Computed values

Compound; Space group; Case; Theory; Remark; Result; observed
RhCuF₈; Imm2; -; SevenNet-l3i5 (machine-learned potential); -; mean atomic volume 14.4 Å³ per atom; -
Al2NP; P3m1; (11-20) surface, 5.2 Å film; hybrid DFT (HSE06); -; calculated band-gap energy 2.31 eV; -
ordered Na₀.₅Li₀.₅Ta₀.₅Nb₀.₅O₃; R3; -; DFT-PBEsol; -; "Hill-averaged shear modulus G_H 67.97 GPa; Hill-averaged Young's modulus 168.8 GPa; elastic modulus C11 204.2 GPa; elastic modulus C12 48.84 GPa; elastic modulus C13 64.85 GPa; elastic modulus C33 219.1 GPa"; -
Ge7Si9; P3m1; Al substituting for Si (site 4 of 9), 1 in 27; LAK; doubtful: it includes the strain energy of another functional's geometry; energy of substitution 0.44 eV; -
HfSn₃O₈; Cmmm; (010) slab, 6.9-Å-thick slab; DFT (r2SCAN); doubtful: it includes the strain energy of another functional's geometry; surface energy 1.22 J m⁻²; -
trigonal Se; P3121; neutral Se vacancy, 27-atom cell, from the pure elements; MACE-MPA-0 (machine-learned potential); -; E_form 0.65 eV; -
LiFeO₂; R3̄m; (112̄0) slab, 8.4-Å-thick slab; rigid-ion Morse (force field); -; surface energy 3.22 J m⁻²; -
TaWMo; Fmm2; (100) slab, 6.4-Å-thick slab; DFT-PBEsol; -; surface energy 3.87 J m⁻²; -
ordered Ga₀.₅Al₀.₅P; P4̄m2; -; GFN1-xTB (tight binding); -; mean atomic volume 21.9 Å³ per atom; -
Co₂CSe; Pmn2₁; (100) slab, 4.2-Å-thick slab; DFT-PBE; -; electron work function 4.96 eV; -
Al5PAs4; Imm2; (100) surface, 6.0 Å film; HSE06@PBE; -; calculated minimum direct band gap 1.163 eV; -
CoAuSi₂; Pmn2₁; (100) slab, 5.2-Å-thick slab; DFT-PBEsol; -; electron work function 4.65 eV; -
WMoS2Te2; Pm; sheet, 1 layer; optB88-vdW; -; density of states N(E) averaged over approximately E_F ± 0.2 eV 0.346 states/eV per atom; -
CuP₂; P2₁/c; Hg dopant on a Cu site, 1 in every 8 substituted; DFT-PBEsol; -; "lattice constant a 5.843 Å; b-axis length 4.834 Å; lattice parameter c 7.454 Å; mean distance between the dopant and its 5 nearest neighbours 2.587 Å; ΔV/V (per-atom volumes) 3.521 %"; -
ordered W₀.₅Mo₀.₅SSe; Pm; -; PBE+D3(BJ); -; m_h* (harmonic average over directions) 0.812 m0; -
2H-SnS2; P-3m1; sheet, 1 layer; PBE+D3(BJ); -; m_e* 0.38 m0; -
ZrSnGe₄Si₂O₁₆; Cm; -; DFT (r2SCAN); -; "m_h* (harmonic average over directions) 1.483 m0; excess enthalpy over a mechanical mixture of Pm SnGe₂SiO₈ and Pm ZrGe₂SiO₈ 4.680 meV/atom"; -
Nb₂CN; Pmmn; (001) slab, 6.3-Å-thick slab; DFT-PBE; -; electron work function 3.08 eV; -
CoNiGeSi; Pmn2₁; -; MACE-MPA-0 (machine-learned potential); -; "Hill-averaged shear modulus G_H 76.13 GPa; Hill-averaged Young's modulus 197.3 GPa; isotropic Poisson ratio (VRH) 0.296; aggregate compressional wave velocity V_P 6.031 km/s; shear sound speed (polycrystalline) 3.248 km/s; elastic-constant Debye temperature T_D 464.4 K"; -
V₃MoCo₄Si₄; P4̄3m; -; DFT-PBE; -; excess enthalpy over a mechanical mixture of F4̄3m VCoSi and F4̄3m MoCoSi -9.077 meV/atom; -
calcite-type AlBO₃; -; Si dopant on an Al site, 1 in every 8 substituted; r2SCAN+rVV10; -; "total magnetization of the cell 1 μ_B; maximum local spin moment 0.294 μ_B"; -
SrAu₅; P6/mmm; -; DFT (LDA); -; density of states N(E) averaged over approximately E_F ± 0.4 eV 0.338 states/eV per atom; -
RuPt; P6̄m2; (112̄0) slab, 6.8-Å-thick slab; DFT (r2SCAN); -; density of states N(E) averaged over approximately E_F ± 0.2 eV 1.428 states/eV per atom; -
wurtzite AlSb; -; -; DFT-PBEsol; -; calculated band-gap energy 0.96 eV; AlSb (sphalerite, F-43m): band gap = 1.6 eV (298 K)
R-phase BiFeO₃; -; neutral vacant Bi site, pure-element reservoirs, 30-atom supercell; DFT (r2SCAN); -; E_form 5.25 eV; -
willemite-II Si₃N₄; -; neutral O in an interstitial position, nitrogen-rich, 28 atoms/cell; DFT-PBEsol; doubtful; E_form 1.85 eV; -
α-LiGaO₂; -; (112̄0) slab, 8.7-Å-thick slab; DFT-PBEsol; -; surface energy 1.64 J m⁻²; -
SnCSi6; R3m; Bi substituting for Sn, 1 in 4; DFT-PBEsol; -; "lattice constant a 7.491 Å; lattice parameter c 9.281 Å; mean distance between the dopant and its 4 nearest neighbours 2.551 Å; ΔV/V (per-atom volumes) 0.728 %"; -
AlBN₂; Cm; (010) slab, 6.7-Å-thick slab; DFT-PBE; -; conduction band minimum below the vacuum level 3.05 eV; -
SnGe; P3m1; Ti substituting for Sn (site 2 of 3), 1 in 12; DFT (r2SCAN); -; density of states N(E) averaged over approximately E_F ± 0.4 eV 0.166 states/eV per atom; -
L12 Au₃Cu; -; -; r2SCAN+D4; doubtful; density of states N(E) averaged over approximately E_F ± 0.2 eV 0.320 states/eV per atom; -
Y2Ni2BiSb; R3m; (11-20) surface, 9.1 Å film; DFT-PBE; -; valence band maximum below the vacuum level 3.53 eV; -